Formula  Symmetry  System  Functional  Result
Ni$_2$Mo$_3$Cl$_{14}$  P$\bar{1}$  -  the RPA on the spins' coupling (on r2SCAN+U's orbitals)  RPA ferromagnetic stabilization energy -107 meV per magnetic atom
CaY2S4  Cmmm  -  r2SCAN+rVV10  average volume per atom 24.2 Å³/atom
ReFe6B3  P63mc  -  DFT-r2SCAN  ρ$_{calc}$ 9.16 g cm⁻³; E$_{coh}$ 5.54 eV/atom; electronic density of states at the Fermi level N(E$_F$) 0.427 per eV per atom
In$_2$SnO$_4$  P2$_1$/c  -  PET-MAD, harmonic, on a structure that the potential relaxed and DFT didn't  wavenumber of the lowest-lying q = 0 optical phonon computed with an ML potential (negative for an unstable mode) 19 cm-1; ML-potential frequency of the top Gamma-point phonon excluding the LO shift 618 cm-1; lowest phonon frequency at cell-doubling wavevectors from a machine-learning potential (negative if imaginary) 8 cm-1; largest imaginary phonon frequency from a machine-learning potential (given as negative, 0 if none) 0 cm-1; maximum phonon frequency (machine-learning potential) 640 cm-1; average phonon frequency from a machine-learning interatomic potential 306 cm-1
V4NiGa3  P-4m2  -  DFT-r2SCAN  net magnetic moment μ 0.00 μB/atom
Li$_2$Nb$_3$O$_3$  Cm  -  DFT-r2SCAN  computed energy gap 0.00 eV
Fe$_7$Co$_8$Sb  Pm$\bar{3}$m  double counting: fixed, bands: r2scan, kelvin: 600  r2SCAN+DMFT at 600 K with a fixed double counting, paramagnetic  DMFT-calculated electronic gap of the paramagnet 0.0 eV; largest long-lived local moment along one axis in paramagnetic DMFT 2.49 μB; largest single-axis instantaneous local moment from dynamical mean-field theory 2.72 μB
BC$_8$N  Cc  -  DFT-r2SCAN  E$_{form}$ -0.22 eV/atom
BaTi5Al3  P21/m  -  DFT-r2SCAN  largest site-resolved magnetic moment 0.93 μB; saturation magnetic polarisation J$_s$ 0.00 T; Fermi-level spin polarization magnitude 0.00 %; magnetic energy difference ΔE = E$_{other}$ − E$_{FM}$ (lowest-energy other order) -15 meV per magnetic atom
Al$_2$V$_3$O$_6$ (10$\bar{1}$)  C2/m  -  r2SCAN+U  surface energy σ 1.18 J/m²
hexagonal cesium manganese fluoride  P6$_3$/mmc  -  r2SCAN+U  net magnetic moment μ 0.00 μB/atom
Ti$_4$BN$_2$ (023)  Cmcm  -  DFT-r2SCAN  surface energy σ 2.40 J/m²